DFT results

formula, symmetry, system, method, workfunction [eV]
RuCuAl3, I4mm, "(110)-oriented surface, 4.4 Å thick", BLYP, 4.16